Computed values

1. rhombohedral YHfP2 [R-3m]: PET-MAD-S 1.6 (machine-learned potential) bulk modulus 110 GPa